Computed values

compound	case	functional	energy relative to the unstrained cell [meV/atom]	mean in-plane stress, positive in tension [GPa]
rock-salt InP	(110)-plane biaxial strain: +0.5%	CHGNet 0.3.0 (machine-learned potential)	0.342	0.534